- orthorhombic yttrium copper silicide (Y2CuSi) (No. 38): DFT-r2SCAN mean Bader atomic volume of yttrium 17.3 Å3, mean Bader atomic volume of copper 25.3 Å3, mean Bader atomic volume of silicon 28.9 Å3
- monoclinic Mg-In-Sn compound Mg2In3Sn4 (No. 12): DFT-r2SCAN mean Bader atomic volume of magnesium 8.0 Å3, mean Bader atomic volume of indium 27.5 Å3, mean Bader atomic volume of tin 35.4 Å3